Computed values

- PbB4S7 in Pmn2_1: r2SCAN meta-GGA minimum B–S interatomic distance 1.89 angstrom, minimum Pb–S interatomic distance 2.89 angstrom